According to r²SCANh, CsCdP (P4/nmm) has a computed minimum direct band gap of 1.232 eV.
At the TPSS level, rocksaline MgMoN2 (-1% axial strain in the [0001] direction) shows a computed minimum direct band gap of 1.624 eV.
At the DD-RSH-CAM level, ordered Mg0.25Cd0.75F2 (Immm) shows a computed minimum direct band gap of 9.735 eV.
According to HSE06, KLi2F3 (I4/mmm) has a computed minimum direct band gap of 9.404 eV and a hole effective mass m_h* harmonically averaged over directions of 2.054 m_e.
At the rev-vdW-DF2 level, InCl3 (indium(III) chloride) (R-3) (under 3 GPa pressure) shows a computed minimum direct band gap of 3.308 eV.
At the HISS level, thortveitite-type yttrium disilicate (+2% (001) biaxial strain) shows a computed minimum direct band gap of 7.253 eV.
According to GW (G₀W₀@HSE06), KB3S5 (P1) (-1.2% axial strain in the [010] direction) has a computed minimum direct band gap of 4.686 eV.
According to HSE06, cubic double perovskite strontium aluminum niobate (-1% (110) biaxial strain) has a computed minimum direct band gap of 4.491 eV.